Calculated properties

3C-SiC in F-43m, B on C's site next to B on Si's site, 3C polytype, charge +1, C3v symmetry, local vibrational mode: the highest of 2, degenerate, in a phonon gap
functional: RPBE at r²SCAN's lattice
remark: its lab check passed, but had no case like this; may depend on the cell's size and k-points
harmonic vibrational frequency: 682 cm^-1

a-In–Ga–Zn–O with cation ratio In:Ga:Zn = 5:1:6, Ga atom (neighbours O at 1.84, 1.88, 1.88, 2.00 and 2.08 Å; nearest metal Zn at 2.98 Å), defect-free, melt-quenched sample 5
functional: HSE06 ΔSCF on r²SCAN geometries
remark: not checked against measurements; a learned potential made the glass
ΔE$_{B}$(Ga 2p) with respect to the pristine-film Ga average: -0.39 eV